{"formula": "MgRuCoGe", "sg": "F-43m, cubic", "case": "neutral antisite Ge on the Mg sublattice, 32-atom simulation cell, with respect to the elemental phases", "xc": "PET-OMat-S (machine-learned potential)", "defect formation energy [eV]": -0.7}
{"formula": "ScPdAg", "sg": "Cmcm, orthorhombic", "case": "neutral Ag-site vacancy, 36-atom simulation cell, with respect to the elemental phases", "xc": "r²SCAN+SOC", "remark": "doubtful: it includes the strain energy of another functional's geometry", "defect formation energy [eV]": 0.9}